First-principles data

compound; symmetry; lab value; functional; calculated bandgap [eV]
ordered CdS0.6Te0.4; #119; CdS0.6Te0.4 (alloy): optical gap 1.54 eV (film, direct allowed transition, Tauc plot); HSE06; 1.27